Computed values

Crystal; System; Theory; Remark; Trap energy above the valence band of 1L WSe2, +1/-1 transition [eV]
H interstitial near the amorphous HfO2/monolayer WSe2 interface; 0.4 Å into the monolayer WSe2 from interface 1, bonded to 1 O at charge +1, bonded to 1 Hf at charge -1; TASK; "one site in one model; its depth differs with its charge; the same calculation in HSE06 missed its lab check"; 1.15